Simulation summary

hexafluorobutadiene adsorbed on Ge(100)-(2×1), with one OH and one H on each dimer, and every OH on the same side of the row, adsorbed without dissociation, 0.78/nm² | r2SCAN+rVV10 (remark: at best metastable, as a reacted form is lower in r2SCAN+rVV10) | closest-contact distance between adsorbate C and surface O atoms not bonded to each other: 2.74 angstrom | largest change in C-F bond length on adsorption: 0.017 angstrom